Calculated properties

PET-OMat-S (machine-learned potential) gives a Fe_Co (q = 0) center in CoFe4 (space group I4/m) (cobalt-rich, 25 atoms/cell) an energy of formation of 0.2 eV.
GGA-PBEsol gives CoAuAs2(11-20) surface (space group P-3m1) (7.7 Å thick layer) (remark: doubtful: it includes the strain energy of another functional's geometry) a surface formation energy of 0.9 J/m².
GGA-PBE predicts that a Mo_Zr (q = 0) center (site 1 of 2) in MoZr4C5 (space group R-3m) (supercell size: 30 atoms) has a D(E) averaged from about 0.4 eV below to about 0.4 eV above EF of 0.292 states/eV per atom.
In the lab, the (001) surface of Ir (Fm-3m) shows a work function of 5.67 eV (fcc, single crystal, (001) face). GGA-PBEsol predicts that fcc Ir(001) surface (21.1 Å thick layer) has an E_vac − EF of 5.7 eV.